otherwise H-covered 4H-SiC(11-20), reaction GeH4(g) → GeH3* + H* (dissociative adsorption; GeH3 goes to the C atom and H to the Si atom) at two bonded surface atoms (bare Si and bare C), 1.07 nm² cell; r²SCAN+rVV10 (remark: charges from the smooth valence density); transition-state Bader charge of the reacting carbon atom: -2.62 e; transition-state Bader charge of the reacting silicon atom: 2.72 e; transition-state Bader charge of the reacting germanium atom: 1.33 e; transition-state Bader charge of the reacting hydrogen atom: -0.57 e
Ni(111) at zero adsorbate coverage, etch step CH3F(g) → CH3 (on 3 Ni) + F (on 3 Ni) (CH3F breaking its C-F bond), 0.83 nm² cell; r²SCAN+rVV10; transition-state Bader charge of the reacting C atom: 0.09 e; transition-state Bader charge of the reacting F atom: -0.66 e